DFT results

compound; space group; method; V/N [Å^3/atom]
manganese cobalt boride MnCo3B2; Fmm2, orthorhombic; DFT (r2SCAN); 8.9
Sc3Ni2Ga9 intermetallic; Immm, orthorhombic; DFT (r2SCAN); 15.9
calcium vanadium oxide Ca5V3O13; P63/m, hexagonal; r2SCANh; 13.8
Zn2SbI; I-42d, tetragonal; r2SCAN+rVV10; 30.3
Rb2TeO4; C2/m, monoclinic; DFT (r2SCAN); 20.9
HfSbN; Cmcm, orthorhombic; DFT (r2SCAN); 21.2
Ca15PoS14; P63/mmc, hexagonal; DFT (r2SCAN); 23.8
W3V5CrBi4LaO32; P1, triclinic; r2SCAN+rVV10; 12.8
YSc4SbAs4; I4/m; DFT (r2SCAN); 22.4
barium cadmium sulfide BaCd3S4; P2/c, monoclinic; DFT (r2SCAN); 28.1
ScAlN2; R-3m; hybrid DFT (HSE06); 9.8
cadmium zinc telluride Cd3ZnTe4; P-43m, cubic; r2SCAN+rVV10; 32.9
zirconium platinum arsenide Zr3Pt4As4; P-43m, cubic; DFT (r2SCAN); 20.8
PrPdSb; P63/mmc; DFT (r2SCAN); 24.9
Ti4GaC3Bi; R3m; DFT (r2SCAN); 13.8
magnesium thorium sulfide Mg2ThS4; Pnma, orthorhombic; DFT (r2SCAN); 20.6
Ir2PtSn3 intermetallic; P63/mcm, hexagonal; DFT (r2SCAN); 19.7
VW8In intermetallic; I4/mmm, tetragonal; DFT (r2SCAN); 16.6
Sc12Rb2Ge3S12; C2/m, monoclinic; DFT (r2SCAN); 21.7
rubidium scandium carbide RbSc22C17; P-1, triclinic; DFT (r2SCAN); 15.6
Ge31ReTe8Se24; R3m; r2SCAN+rVV10; 24.2
hafnium zinc thallium carbide Hf4ZnTl2C2; R3m, rhombohedral; DFT (r2SCAN); 18.0
lanthanum copper gold oxide La12Cu11AuO36; P-1, triclinic; DFT (r2SCAN); 11.7
aluminum iridium tantalum oxide AlIrTa2O8; P2, monoclinic; hybrid DFT (HSE06); 10.6